Simulation summary

Calculations on v<sub>Si</sub> (q = 0) in Si<sub>33</sub>C<sub>31</sub> (space group Pm, no. 6) with r²SCAN yield a ΔM<sub>tot</sub> per vacancy of 0.00 μB.
With an optimally tuned hybrid (PBE-based), we obtain for wurtzite magnesium telluride (space group P6<sub>3</sub>mc, no. 186) a tuned fraction of short-range exact exchange of 43.1 % and a Wannier function spread (tuning orbital) of 2.84 Å².
Calculations on ε-ditungsten carbide with r²SCAN yield a total magnetic moment per atom of 0.00 Bohr magnetons per atom.
With HSE06, we obtain for Na<sub>3</sub>Y<sub>4</sub>AgSe<sub>6</sub>S<sub>2</sub> (space group P3m1, no. 156) a calculated bandgap energy of 1.86 eV.
With HSE06, we obtain for Ba<sub>3</sub>PO<sub>2</sub>N<sub>2</sub>H (space group Pnma, no. 62) a calculated bandgap energy of 3.75 eV.
With r2SCAN+U, we obtain for Ni(HCO<sub>3</sub>)<sub>2</sub> (space group Pbca, no. 61) a density of 2.81 g cm⁻³ and a ΔE vs. competing phases of 45 meV/atom.
Calculations on v<sub>In</sub> (q = 0) in MgRh<sub>5</sub>In<sub>4</sub> (space group C2/m, no. 12) (In-rich conditions) with r²SCAN yield an E<sub>form</sub> of 2.71 eV.
Calculations on a neutral N vacancy in SrTiN2 (space group P4/nmm) (N-rich) with r²SCAN yield an E<sub>form</sub> of 2.94 eV.
With r²SCAN, we obtain for the (101) surface of CsAg7Bi8F32 (space group Cm) a surface energy per unit area of 0.33 J m-2.
With r²SCAN, we obtain for the (01-15) surface plane of Ti<sub>4</sub>CoBe<sub>3</sub> (space group R-3m, no. 166) a work function Φ of 3.94 eV.
With r2SCAN+rVV10, we obtain for TiTe<sub>4</sub> (space group P4/mcc, no. 124) a density of 6.34 g cm⁻³, a ΔE vs. competing phases of 24 meV/atom, an atomisation energy per atom of 3.46 eV per atom and an electronic DOS g(E<sub>F</sub>) of 0.29 per eV per atom.
Calculations on Zn<sub>3</sub>AlAsSe<sub>3</sub> (space group C222<sub>1</sub>, no. 20) with r²SCAN yield a formation energy of -0.72 eV per atom.
With r²SCAN, we obtain for the (120) surface plane of Ca<sub>3</sub>Lu<sub>2</sub>Ge<sub>5</sub> (space group Pbcm, no. 57) a surface energy per unit area of 0.90 J m-2.
Calculations on orthorhombic palladium disulfide (space group Pbca, no. 61) with r2SCAN+rVV10 yield a total magnetic moment per atom of 0.00 Bohr magnetons per atom.
With r2SCAN+rVV10, we obtain for NaTb2Mg2Nb3B12 (space group P-6m2) (remark: 4f moments left out) a total magnetic moment per atom of 0.00 Bohr magnetons per atom.
With r²SCAN, we obtain for MgCdZnAs<sub>2</sub> (space group P3m1, no. 156) a mean atomic volume of 21.1 Å³ per atom.
Calculations on H<sub>i</sub> in AgCuBeSiTe<sub>4</sub> (space group Pc, no. 7) with the study of a defect (r2SCAN, against HSE06's band edges) yield a defect formation energy for a midgap Fermi level, minimized over the allowed atomic chemical potentials of 1.45 eV.
With r²SCAN, we obtain for Ba<sub>24</sub>In<sub>16</sub>P<sub>31</sub>Cl (space group P1, no. 1) a total magnetic moment per atom of 0.00 Bohr magnetons per atom.
With r²SCAN, we obtain for Ag<sub>21</sub>Hg<sub>3</sub>Si<sub>7</sub>BO<sub>32</sub> (space group R3, no. 146) a mean atomic volume of 13.1 Å³ per atom.
Calculations on SbB<sub>3</sub>O<sub>6</sub> (space group Cmc2<sub>1</sub>, no. 36) with r²SCAN yield a total magnetic moment per atom of 0.00 Bohr magnetons per atom.
Calculations on InAlCl<sub>4</sub> (space group P2<sub>1</sub>2<sub>1</sub>2<sub>1</sub>, no. 19) with r²SCAN yield a B<sub>0</sub> of 11 GPa.
Calculations on Ti6TaSnO (space group Pmn21) with r²SCAN yield a formation energy of -0.74 eV per atom.
Calculations on Cu<sub>7</sub>HfTa<sub>7</sub>TcN<sub>16</sub> (space group C2/m, no. 12) with r²SCAN yield a mean atomic volume of 12.6 Å³ per atom.
Calculations on the (0001) surface plane of CsNb<sub>3</sub>O<sub>6</sub> (space group P6<sub>3</sub>/mcm, no. 193) with r²SCAN yield a surface energy per unit area of 0.34 J m-2.
Calculations on the (102) surface of CoSb2 (space group P21212) (no spin) with r²SCAN yield a surface energy per unit area of 0.93 J m-2.
With r²SCAN, we obtain for CaSb (space group P63/mmc) a density of 4.14 g cm⁻³, a ΔE vs. competing phases of -19 meV/atom, an atomisation energy per atom of 3.40 eV per atom and an electronic DOS g(E<sub>F</sub>) of 0.26 per eV per atom.
Calculations on Al<sub>2</sub>HfO<sub>5</sub> (space group Cmcm, no. 63) with HSEsol yield a formation energy of -3.34 eV per atom.
With r2SCAN+rVV10, we obtain for CaTbAlTe4 (space group Pnma) a mean atomic volume of 35.0 Å³ per atom.
With r²SCAN, we obtain for Ca2Cd15Al2Si6O32 (space group P-1) a B<sub>0</sub> of 113 GPa.
With r²SCAN, we obtain for the (001) surface of Co5Au2Al6 (space group I4/mmm) (slab: large) a r²SCAN ΔE<sub>ads</sub>(F) of 0.82 eV.
With r2SCAN+D4, we obtain for the (010) surface plane of AlMo<sub>3</sub>Si<sub>2</sub>ON<sub>8</sub>H<sub>3</sub> (space group Cm, no. 8) a surface energy per unit area of 3.38 J m-2.
With LAK, we obtain for Mg<sub>12</sub>Be<sub>12</sub>Al<sub>3</sub>Si<sub>22</sub>P<sub>47</sub> (space group P1, no. 1) (NSP calculation) a calculated bandgap energy of 0.68 eV.